DFT results

Task: estimate the r2SCAN ΔSCF result for an O atom (neighbours Zn at 1.94 Å (which has 4 O), Zn at 2.05 Å (4 O), In at 2.11 Å (4 O), In at 2.41 Å (6 O)) in a-InGaZnO4 at a low density of 5.24 g/cm³ (melt-quench model no. 4, without defects) (remark: not checked against measurements; a learned potential made the glass).
Answer: core-level O 1s binding-energy shift (relative to its element's mean in the defect-free film) 0.11 eV